Relaxed structures from a DFT study of a regular Hf-O bond near the interface of amorphous HfO2 on monolayer WS2

They can include metastable forms and reference structures, such as a clean host or a free molecule. Learned potentials proposed many of the starting structures, and made any amorphous part.

A reaction's end (FH9Hf46O96S32W16), relaxed in r2SCAN+rVV10:
200
Lattice="12.6808 0 0 0 10.9819 0 0 0 19.6542" pbc="T T T"
S 1.325 7.027 1.431
S 7.643 7.027 1.45
S 10.822 7.015 1.423
S 2.921 9.799 1.439
S 9.247 9.803 1.442
S 12.432 9.797 1.418
S 1.318 1.551 1.468
S 4.486 1.563 1.468
S 7.645 1.551 1.456
S 10.84 1.551 1.478
S 2.9 4.288 1.491
S 6.066 4.285 1.476
S 9.247 4.266 1.479
S 12.418 4.265 1.457
S 4.474 7.047 1.482
S 6.069 9.802 1.48
W 2.902 0.643 3.02
W 6.068 0.64 3.038
W 9.234 0.633 3.011
W 12.424 0.617 3.028
W 1.317 3.371 3.047
W 4.487 3.38 3.048
W 7.653 3.375 3.032
W 10.834 3.375 3.046
W 2.896 6.125 3.033
W 6.067 6.124 3.031
W 9.236 6.117 3.007
W 12.415 6.113 2.992
W 1.329 8.862 2.986
W 4.489 8.876 3.029
W 7.656 8.863 3.005
W 10.851 8.858 2.971
S 10.826 7.037 4.541
S 12.435 9.745 4.544
S 9.265 9.752 4.524
S 1.314 1.533 4.602
S 4.479 1.546 4.607
S 7.656 1.546 4.596
S 10.806 1.52 4.584
S 2.903 4.303 4.613
S 6.075 4.302 4.603
S 9.239 4.3 4.597
S 12.415 4.311 4.596
S 1.296 7.035 4.559
S 4.482 7.046 4.6
S 7.662 7.044 4.577
S 2.897 9.799 4.557
S 6.082 9.779 4.597
H 8.887 10.053 6.704
F 2.388 8.279 6.786
H 11.21 7.402 6.994
H 2.051 9.953 7.113
O 11.906 2.463 7.209
H 8.903 3.409 7.15
O 11.581 10.543 7.177
H 6.221 5.477 7.384
O 12.079 7.517 7.399
O 8.909 10.768 7.35
Hf 10.511 1.148 7.497
O 2.537 2.516 7.46
O 6.828 6.225 7.514
O 1.502 4.863 7.679
O 5.369 3.766 7.823
O 3.877 6.267 7.799
O 1.618 10.517 7.781
O 8.863 2.775 7.888
O 4.069 9.842 8.148
O 5.199 1.079 8.278
Hf 0.73 2.994 8.315
Hf 3.545 4.38 8.334
O 11.154 4.893 8.424
Hf 12.532 9.346 8.365
Hf 3.319 7.964 8.537
O 7.514 8.896 8.549
Hf 3.133 0.906 8.589
Hf 6.666 2.567 8.691
Hf 0.144 5.942 8.66
Hf 5.899 10.136 8.886
O 1.282 7.72 9.053
O 7.466 0.595 9.32
Hf 7.224 6.903 9.277
O 10.387 0.712 9.414
O 1.004 1.392 9.426
O 9.198 6.408 9.422
O 10.707 8.844 9.413
Hf 9.035 10.001 9.432
O 5.315 7.933 9.549
O 7.533 4.415 9.595
Hf 9.67 4.383 9.674
O 3.289 2.871 9.82
O 0.662 4.272 9.952
O 3.637 5.368 10.263
O 0.366 9.849 10.263
O 3.072 0.197 10.467
O 6.011 2.506 10.554
O 11.177 3.142 10.62
O 12.324 6.588 10.576
O 3.074 8.222 10.749
O 5.693 10.53 10.805
O 8.475 8.47 10.886
O 8.585 2.62 11.016
Hf 10.268 7.334 10.982
O 6.491 6.139 11.136
Hf 1.117 0.566 11.228
Hf 0.921 8.152 11.206
Hf 10.309 1.524 11.339
Hf 4.587 6.864 11.282
O 8.88 10.866 11.348
Hf 7.1 0.988 11.445
O 10.319 5.325 11.39
Hf 3.063 3.833 11.585
Hf 6.894 4.102 11.606
Hf 12.274 4.637 11.721
Hf 3.972 10.084 11.907
O 1.554 5.177 12.127
O 1.787 2.23 12.212
O 11.639 8.325 12.172
O 12.006 0.71 12.253
O 4.972 4.128 12.399
O 1.911 10.046 12.431
O 5.215 8.509 12.486
Hf 8.266 9.216 12.799
O 9.314 7.32 13.018
O 1.512 7.747 13.049
O 6.89 2.33 13.074
O 8.25 4.597 13.077
O 3.779 6.444 13.149
O 4.447 0.495 13.153
O 7.077 10.764 13.166
O 9.793 1.628 13.322
O 12.281 3.493 13.437
O 9.925 9.775 13.601
O 12.17 6.075 13.658
O 2.882 3.878 13.804
Hf 1.847 5.971 14.028
Hf 11.074 7.873 14.1
Hf 11.166 0.299 14.183
Hf 1.338 2.52 14.216
O 6.057 5.884 14.235
Hf 8.547 2.929 14.343
Hf 5.039 7.657 14.333
Hf 8.083 6.212 14.431
O 7.208 8.24 14.413
Hf 1.593 9.34 14.411
Hf 5.895 0.796 14.472
Hf 4.712 4.368 14.539
O 12.248 9.522 14.606
O 1.718 0.439 14.687
O 3.563 9.014 14.832
O 4.833 2.4 15.22
Hf 11.579 4.695 15.197
O 10.01 6.083 15.18
O 12.454 1.667 15.406
O 0.967 4.477 15.359
O 1.37 7.445 15.404
O 10.194 3.187 15.517
O 7.802 4.45 15.546
O 3.486 5.766 15.511
O 7.532 1.69 15.58
O 5.723 10.224 15.703
O 10.183 0.47 15.867
O 9.95 8.626 15.918
O 2.277 2.487 16.17
O 12.01 6.462 16.439
O 5.261 7.73 16.365
O 7.869 6.856 16.508
Hf 7.093 8.81 16.61
Hf 1.286 0.621 16.749
O 5.31 4.423 16.668
O 1.66 9.575 16.67
Hf 3.912 9.414 16.857
Hf 11.232 2.009 17.092
Hf 10.199 7.027 17.144
Hf 4.248 2.343 17.166
O 11.846 4.007 17.197
O 8.089 10.433 17.209
O 3.356 0.429 17.343
Hf 1.242 3.892 17.337
Hf 0.847 7.638 17.283
Hf 7.22 5 17.371
Hf 10.269 10.096 17.404
O 12.08 0.034 17.457
Hf 3.822 5.898 17.489
Hf 7.759 1.467 17.551
O 3.088 7.824 17.827
O 1.65 5.832 17.888
O 5.821 1.473 17.994
O 11.637 8.373 17.973
O 0.553 2.123 18.058
O 3.268 3.903 18.093
O 9.754 1.187 18.249
O 7.846 3.359 18.172
O 5.665 9.323 18.168
O 9.19 5.579 18.257
O 8.99 8.42 18.3
O 5.692 6.062 18.538
H 5.859 10.181 18.574
H 9.567 4.784 18.652
H 5.844 6.901 18.991
H 8.858 8.214 19.23

A reaction's end (FH9Hf46O96S32W16), relaxed in r2SCAN+rVV10 under constraints:
200
Lattice="12.6808 0 0 0 10.9819 0 0 0 19.6542" pbc="T T T"
S 1.08 1.554 1.444
S 4.273 1.564 1.433
S 2.668 4.279 1.447
S 5.858 4.278 1.445
S 12.178 4.262 1.441
S 1.088 7.03 1.386
S 4.261 7.043 1.425
S 7.44 7.04 1.433
S 10.588 7.027 1.414
S 2.69 9.808 1.405
S 12.184 9.812 1.401
S 7.443 1.554 1.461
S 10.609 1.561 1.497
S 9.027 4.272 1.482
S 5.851 9.811 1.459
S 9.015 9.825 1.451
W 1.088 8.866 2.943
W 5.846 0.644 3.02
W 9.015 0.643 3.037
W 12.201 0.625 3.023
W 2.677 0.661 2.987
W 1.09 3.375 3.021
W 4.265 3.382 3.008
W 7.431 3.379 3.029
W 2.675 6.124 2.976
W 5.85 6.124 2.988
W 9.014 6.125 3.006
W 12.183 6.116 2.963
W 4.266 8.873 2.985
W 7.426 8.869 2.996
W 10.618 8.865 2.967
W 10.611 3.384 3.055
S 1.071 7.028 4.497
S 4.267 7.035 4.539
S 10.611 7.042 4.538
S 9.027 9.749 4.531
S 12.208 9.745 4.528
S 2.667 9.813 4.497
S 1.1 1.543 4.581
S 10.608 1.53 4.614
S 4.255 1.557 4.575
S 7.42 1.551 4.602
S 2.684 4.31 4.57
S 5.839 4.313 4.573
S 9.011 4.311 4.601
S 12.204 4.324 4.584
S 7.424 7.045 4.56
S 5.842 9.78 4.573
H 2.281 8.925 6.403
F 2.498 8.011 6.586
H 8.997 10.077 6.719
H 11.316 7.435 7.005
H 9.04 3.387 7.194
O 2.533 2.075 7.291
O 12.077 2.547 7.325
O 11.92 10.636 7.273
H 6.35 5.425 7.439
O 12.197 7.514 7.394
O 9.181 10.745 7.387
Hf 10.741 1.166 7.573
O 6.853 6.248 7.56
O 1.672 4.761 7.683
O 5.411 3.8 7.834
O 8.984 2.773 7.947
O 3.903 6.472 7.895
O 4.331 9.786 7.885
O 1.916 9.908 8.076
O 5.245 1.058 8.314
Hf 3.166 0.584 8.428
Hf 1.029 2.848 8.372
Hf 3.667 4.587 8.382
O 11.088 4.97 8.387
O 7.621 8.924 8.519
Hf 0.004 9.297 8.457
Hf 0.178 5.824 8.619
Hf 3.327 8.168 8.647
Hf 6.685 2.55 8.708
Hf 6.025 10.154 8.901
O 1.351 7.536 9.091
O 7.56 0.616 9.306
Hf 7.268 6.975 9.298
O 1.038 1.149 9.383
Hf 9.146 10.01 9.45
O 10.51 0.686 9.472
O 9.187 6.401 9.471
O 10.764 8.811 9.456
O 7.552 4.375 9.609
O 5.376 8.064 9.62
O 3.045 3.062 9.688
Hf 9.686 4.372 9.657
O 0.631 4.24 9.925
O 3.793 5.403 10.3
O 3.203 0.181 10.417
O 0.461 9.705 10.41
O 12.289 6.525 10.516
O 6.024 2.499 10.571
O 11.186 3.146 10.627
O 3.119 8.249 10.774
O 5.82 10.54 10.83
O 8.501 8.487 10.896
Hf 10.287 7.314 10.992
O 8.62 2.606 11.053
O 6.547 6.167 11.141
Hf 1.215 0.501 11.247
Hf 0.947 7.96 11.221
Hf 4.67 6.934 11.318
Hf 10.372 1.524 11.368
O 10.335 5.304 11.417
O 8.944 10.875 11.366
Hf 7.169 1.011 11.474
Hf 3.069 3.885 11.556
Hf 6.927 4.11 11.612
Hf 12.282 4.625 11.692
Hf 4.083 10.147 11.927
O 1.598 5.281 12.051
O 1.852 2.233 12.189
O 11.701 8.239 12.189
O 12.092 0.715 12.264
O 4.998 4.122 12.402
O 5.279 8.55 12.538
O 2.099 10.145 12.521
Hf 8.326 9.235 12.809
O 9.352 7.335 13.034
O 4.572 0.582 13.132
O 6.948 2.361 13.097
O 8.284 4.62 13.086
O 1.591 7.798 13.071
O 3.837 6.469 13.156
O 7.177 10.801 13.216
O 9.868 1.64 13.351
O 12.36 3.516 13.429
O 10.011 9.774 13.587
O 12.259 6.09 13.682
O 2.887 3.938 13.778
Hf 1.883 5.998 14.031
Hf 11.132 7.878 14.114
Hf 11.241 0.301 14.191
Hf 1.395 2.533 14.209
O 6.107 5.892 14.245
Hf 8.611 2.959 14.342
Hf 8.133 6.231 14.44
Hf 5.087 7.668 14.37
O 7.258 8.258 14.433
Hf 1.675 9.377 14.43
Hf 5.975 0.834 14.5
Hf 4.743 4.389 14.519
O 12.319 9.524 14.613
O 1.784 0.473 14.72
O 3.635 9.044 14.876
O 4.878 2.434 15.22
Hf 11.643 4.72 15.207
O 10.07 6.107 15.18
O 12.513 1.696 15.408
O 1.023 4.504 15.373
O 1.453 7.466 15.419
O 10.26 3.213 15.522
O 3.542 5.796 15.51
O 7.601 1.73 15.598
O 7.878 4.472 15.564
O 5.787 10.254 15.727
O 10.251 0.482 15.87
O 9.988 8.653 15.931
O 2.34 2.525 16.174
O 12.066 6.505 16.431
O 5.327 7.746 16.393
O 7.931 6.877 16.522
Hf 7.165 8.837 16.613
O 5.366 4.449 16.669
O 1.719 9.607 16.69
Hf 1.351 0.654 16.768
Hf 3.98 9.45 16.884
Hf 11.292 2.039 17.09
Hf 4.306 2.385 17.171
O 11.904 4.042 17.207
Hf 10.252 7.051 17.15
O 8.152 10.463 17.23
Hf 1.304 3.927 17.342
Hf 0.908 7.671 17.288
O 3.414 0.464 17.363
Hf 7.271 5.023 17.377
Hf 10.33 10.123 17.41
O 12.141 0.067 17.472
Hf 3.884 5.934 17.49
Hf 7.815 1.498 17.565
O 3.151 7.858 17.844
O 1.709 5.866 17.894
O 5.873 1.499 17.996
O 11.69 8.398 17.979
O 0.613 2.161 18.063
O 3.33 3.941 18.104
O 9.812 1.228 18.247
O 7.883 3.386 18.199
O 5.746 9.342 18.181
O 9.254 5.594 18.262
O 9.05 8.443 18.312
O 5.746 6.094 18.549
H 9.635 4.793 18.638
H 5.946 10.204 18.577
H 5.905 6.959 18.95
H 8.923 8.234 19.241

A reaction's end (FH9Hf46O96S32W16), relaxed in r2SCAN+rVV10:
200
Lattice="12.6808 0 0 0 10.9819 0 0 0 19.6542" pbc="T T T"
S 1.142 6.984 1.424
S 7.484 6.985 1.445
S 10.646 6.974 1.431
S 2.736 9.75 1.439
S 12.247 9.754 1.434
S 1.135 1.495 1.48
S 4.311 1.503 1.465
S 7.483 1.499 1.47
S 10.665 1.502 1.509
S 2.714 4.227 1.477
S 5.897 4.226 1.46
S 9.078 4.219 1.488
S 12.237 4.212 1.465
S 4.301 6.996 1.462
S 5.891 9.754 1.482
S 9.067 9.766 1.466
W 2.727 0.587 3.025
W 5.894 0.59 3.041
W 9.06 0.588 3.042
W 4.312 3.327 3.034
W 7.479 3.326 3.036
W 2.717 6.07 3.011
W 5.9 6.069 3.007
W 9.064 6.071 3.015
W 12.238 6.066 2.993
W 1.149 8.814 2.991
W 4.305 8.829 3.023
W 7.473 8.813 3.01
W 10.67 8.809 2.987
W 12.249 0.567 3.051
W 1.14 3.32 3.051
W 10.661 3.33 3.065
S 1.125 6.98 4.549
S 9.075 9.696 4.541
S 1.149 1.483 4.613
S 4.305 1.499 4.604
S 7.473 1.501 4.612
S 10.642 1.477 4.618
S 2.734 4.255 4.6
S 5.894 4.257 4.59
S 9.059 4.257 4.607
S 12.247 4.271 4.603
S 4.316 6.984 4.562
S 7.478 6.991 4.572
S 10.655 6.986 4.556
S 2.717 9.743 4.57
S 5.897 9.727 4.597
S 12.254 9.69 4.558
F 2.519 7.994 6.657
H 8.933 10.038 6.714
H 3.668 6.437 6.899
H 11.267 7.463 7.021
O 11.968 2.546 7.229
H 8.995 3.405 7.17
O 11.88 10.674 7.231
O 12.154 7.547 7.391
O 9.121 10.718 7.371
Hf 10.646 1.152 7.525
O 2.607 2.439 7.467
H 6.298 5.415 7.452
O 6.818 6.235 7.537
O 1.592 4.829 7.688
O 5.406 3.802 7.837
O 3.884 6.348 7.84
O 8.943 2.787 7.92
O 4.289 9.926 7.905
O 1.908 10.052 8.161
O 5.242 1.127 8.343
Hf 0.817 2.957 8.345
Hf 3.58 4.299 8.396
O 11.146 4.953 8.42
Hf 0.015 9.361 8.41
Hf 3.155 0.751 8.518
Hf 3.225 8.309 8.49
O 7.591 8.927 8.533
Hf 0.178 5.929 8.633
Hf 6.714 2.573 8.711
Hf 6 10.181 8.899
O 1.297 7.656 9.088
O 7.548 0.626 9.302
Hf 7.241 6.962 9.274
O 10.475 0.706 9.44
O 1.054 1.288 9.366
O 9.186 6.415 9.448
O 10.753 8.822 9.443
Hf 9.13 10.002 9.448
O 5.31 8.053 9.505
O 7.555 4.414 9.601
Hf 9.689 4.389 9.667
O 3.256 2.926 9.846
O 0.682 4.266 9.939
O 3.7 5.391 10.239
O 0.378 9.82 10.374
O 3.175 0.231 10.45
O 6.057 2.524 10.574
O 11.217 3.153 10.602
O 12.32 6.563 10.557
O 3.075 8.329 10.707
O 5.784 10.559 10.825
O 8.498 8.492 10.895
O 8.636 2.638 11.022
Hf 10.286 7.333 10.982
O 6.47 6.181 11.094
Hf 1.189 0.567 11.232
Hf 4.576 6.965 11.205
Hf 0.917 8.097 11.215
Hf 10.366 1.54 11.347
O 10.339 5.319 11.401
O 8.938 10.887 11.357
Hf 7.167 1.022 11.463
Hf 3.093 3.899 11.609
Hf 6.916 4.141 11.607
Hf 12.295 4.645 11.703
Hf 4.047 10.157 11.932
O 1.576 5.246 12.098
O 1.825 2.269 12.206
O 11.672 8.298 12.185
O 12.077 0.752 12.265
O 5.008 4.11 12.417
O 5.229 8.539 12.484
O 2.022 10.146 12.479
Hf 8.314 9.245 12.804
O 9.346 7.346 13.029
O 1.578 7.809 13.049
O 4.528 0.584 13.149
O 6.952 2.365 13.085
O 8.28 4.637 13.074
O 3.81 6.455 13.08
O 7.142 10.8 13.19
O 9.847 1.658 13.329
O 12.326 3.533 13.44
O 9.982 9.799 13.598
O 12.232 6.112 13.672
O 2.901 3.933 13.808
Hf 1.877 6.016 14.019
Hf 11.116 7.896 14.113
Hf 11.217 0.325 14.185
Hf 1.375 2.553 14.216
O 6.098 5.898 14.215
Hf 8.6 2.973 14.34
Hf 5.047 7.648 14.314
Hf 8.118 6.248 14.433
O 7.23 8.268 14.404
Hf 1.649 9.394 14.416
Hf 5.961 0.847 14.486
Hf 4.751 4.393 14.53
O 12.298 9.549 14.604
O 1.767 0.488 14.708
O 3.62 9.061 14.828
O 4.876 2.44 15.231
Hf 11.628 4.736 15.202
O 10.051 6.116 15.181
O 12.497 1.708 15.412
O 1.014 4.523 15.367
O 1.426 7.489 15.401
O 10.244 3.225 15.521
O 3.557 5.854 15.47
O 7.589 1.739 15.59
O 7.851 4.487 15.552
O 5.768 10.284 15.724
O 10.234 0.501 15.868
O 9.982 8.662 15.923
O 2.321 2.533 16.176
O 5.303 7.766 16.347
O 12.053 6.517 16.425
O 7.911 6.894 16.51
Hf 7.134 8.848 16.588
O 5.35 4.475 16.658
O 1.708 9.621 16.668
Hf 1.332 0.666 16.762
Hf 3.966 9.462 16.849
Hf 11.275 2.052 17.093
Hf 10.241 7.063 17.148
Hf 4.289 2.386 17.174
O 11.89 4.055 17.202
O 8.133 10.467 17.215
Hf 1.289 3.939 17.341
Hf 0.894 7.686 17.275
O 3.399 0.472 17.353
Hf 7.258 5.039 17.372
Hf 10.313 10.133 17.404
O 12.125 0.078 17.468
Hf 3.873 5.958 17.468
Hf 7.798 1.503 17.559
O 3.139 7.876 17.821
O 1.701 5.883 17.873
O 5.859 1.516 18.002
O 11.683 8.411 17.971
O 0.597 2.172 18.065
O 3.318 3.961 18.086
O 9.793 1.233 18.246
O 7.872 3.397 18.18
O 5.722 9.334 18.163
O 9.232 5.61 18.258
O 9.049 8.455 18.308
O 5.728 6.116 18.535
H 9.609 4.811 18.645
H 5.925 10.182 18.585
H 5.885 6.974 18.949
H 8.93 8.259 19.242

A reaction's end (FH9Hf46O96S32W16), relaxed in r2SCAN+rVV10:
200
Lattice="12.6808 0 0 0 10.9819 0 0 0 19.6542" pbc="T T T"
S 1.226 7.044 1.428
S 10.726 7.033 1.429
S 2.823 9.816 1.433
S 9.148 9.824 1.448
S 12.331 9.818 1.42
S 1.217 1.569 1.47
S 4.391 1.58 1.464
S 7.553 1.569 1.462
S 10.743 1.571 1.49
S 2.8 4.303 1.487
S 5.972 4.299 1.474
S 9.152 4.285 1.487
S 12.318 4.283 1.463
S 7.553 7.045 1.45
S 4.38 7.061 1.472
S 5.973 9.821 1.478
W 12.328 0.635 3.034
W 2.806 0.661 3.016
W 5.971 0.657 3.038
W 9.137 0.652 3.021
W 1.22 3.389 3.049
W 4.39 3.397 3.044
W 7.556 3.392 3.037
W 2.801 6.142 3.027
W 5.971 6.141 3.026
W 9.14 6.136 3.014
W 12.319 6.132 2.996
W 1.231 8.88 2.982
W 4.391 8.892 3.022
W 7.557 8.88 3.006
W 10.753 8.876 2.975
W 10.738 3.395 3.056
S 10.731 7.056 4.548
S 9.165 9.767 4.528
S 12.34 9.76 4.544
S 1.222 1.549 4.604
S 10.712 1.537 4.596
S 4.381 1.563 4.604
S 7.555 1.562 4.602
S 2.809 4.322 4.609
S 5.974 4.322 4.601
S 9.14 4.32 4.605
S 12.322 4.331 4.602
S 1.205 7.054 4.558
S 4.386 7.063 4.592
S 7.561 7.062 4.577
S 2.801 9.816 4.55
S 5.981 9.795 4.595
H 8.886 10.065 6.707
F 2.409 8.267 6.773
H 11.204 7.402 7.012
H 2.059 9.952 7.104
O 11.92 2.469 7.205
H 8.914 3.416 7.156
O 11.596 10.552 7.185
H 6.237 5.472 7.388
O 12.08 7.519 7.401
O 8.924 10.777 7.357
Hf 10.524 1.155 7.501
O 2.55 2.514 7.458
O 6.84 6.223 7.519
O 1.515 4.864 7.678
O 5.382 3.767 7.826
O 3.893 6.267 7.806
O 1.631 10.509 7.781
O 8.876 2.783 7.895
O 4.082 9.844 8.141
O 5.21 1.08 8.28
Hf 0.745 2.993 8.312
Hf 3.558 4.38 8.337
O 11.161 4.9 8.422
Hf 12.539 9.346 8.37
Hf 3.33 7.967 8.531
O 7.527 8.9 8.549
Hf 3.144 0.902 8.585
Hf 6.678 2.569 8.695
Hf 0.154 5.943 8.658
Hf 5.91 10.138 8.888
O 1.293 7.722 9.045
O 7.477 0.599 9.324
Hf 7.235 6.907 9.279
O 10.397 0.717 9.419
O 1.015 1.39 9.423
O 9.208 6.414 9.425
O 10.718 8.848 9.415
Hf 9.046 10.007 9.435
O 5.327 7.939 9.55
O 7.544 4.419 9.599
Hf 9.681 4.388 9.673
O 3.297 2.874 9.821
O 0.668 4.274 9.948
O 3.653 5.367 10.267
O 0.379 9.849 10.265
O 3.085 0.198 10.465
O 6.021 2.51 10.557
O 11.185 3.148 10.621
O 12.338 6.591 10.574
O 3.084 8.223 10.745
O 5.705 10.533 10.806
O 8.487 8.475 10.888
O 8.593 2.623 11.019
Hf 10.28 7.338 10.984
O 6.502 6.144 11.138
Hf 1.13 0.569 11.227
Hf 0.936 8.152 11.204
Hf 10.32 1.529 11.341
Hf 4.598 6.87 11.281
Hf 7.11 0.991 11.448
O 10.332 5.33 11.391
O 8.89 10.87 11.352
Hf 3.079 3.834 11.587
Hf 6.908 4.106 11.608
Hf 12.286 4.64 11.72
Hf 3.985 10.09 11.909
O 1.568 5.178 12.125
O 1.801 2.231 12.213
O 11.653 8.327 12.173
O 12.019 0.714 12.252
O 4.987 4.129 12.404
O 1.925 10.05 12.431
O 5.224 8.513 12.486
Hf 8.28 9.221 12.801
O 9.328 7.324 13.02
O 1.526 7.75 13.048
O 4.463 0.504 13.15
O 6.904 2.334 13.077
O 8.263 4.601 13.08
O 3.793 6.446 13.15
O 7.089 10.767 13.169
O 9.806 1.632 13.325
O 12.295 3.496 13.436
O 9.94 9.778 13.601
O 12.185 6.077 13.658
O 2.896 3.881 13.804
Hf 1.861 5.974 14.028
Hf 11.089 7.877 14.101
Hf 11.181 0.303 14.182
Hf 1.352 2.523 14.216
O 6.071 5.887 14.238
Hf 8.56 2.933 14.344
Hf 5.053 7.66 14.333
Hf 8.097 6.216 14.433
O 7.22 8.244 14.414
Hf 1.607 9.343 14.41
Hf 5.908 0.802 14.474
Hf 4.726 4.372 14.541
O 12.262 9.525 14.605
O 1.733 0.442 14.687
O 3.578 9.019 14.83
O 4.846 2.405 15.224
Hf 11.594 4.698 15.196
O 10.024 6.086 15.181
O 12.468 1.671 15.405
O 0.981 4.48 15.359
O 1.385 7.448 15.404
O 10.208 3.19 15.518
O 7.816 4.454 15.549
O 3.498 5.768 15.513
O 7.545 1.694 15.582
O 5.735 10.228 15.703
O 10.198 0.473 15.866
O 9.968 8.628 15.918
O 2.292 2.491 16.17
O 12.026 6.466 16.439
O 5.273 7.734 16.364
O 7.884 6.861 16.511
Hf 7.104 8.814 16.61
Hf 1.301 0.625 16.749
O 5.324 4.427 16.671
O 1.674 9.579 16.668
Hf 3.925 9.418 16.856
Hf 11.246 2.013 17.091
Hf 10.215 7.03 17.145
Hf 4.261 2.346 17.17
O 11.861 4.011 17.197
O 8.103 10.435 17.207
O 3.37 0.432 17.343
Hf 1.256 3.896 17.337
Hf 0.863 7.641 17.283
Hf 7.233 5.004 17.373
Hf 10.284 10.1 17.402
O 12.095 0.038 17.457
Hf 3.835 5.903 17.491
Hf 7.772 1.47 17.552
O 3.101 7.829 17.826
O 1.665 5.835 17.89
O 5.834 1.474 17.997
O 11.654 8.375 17.974
O 0.568 2.127 18.056
O 3.282 3.907 18.096
O 9.767 1.189 18.247
O 7.857 3.362 18.173
O 5.679 9.328 18.166
O 9.206 5.581 18.257
O 9.011 8.426 18.303
O 5.704 6.068 18.54
H 5.872 10.19 18.567
H 9.584 4.786 18.65
H 5.858 6.903 18.999
H 8.887 8.22 19.234
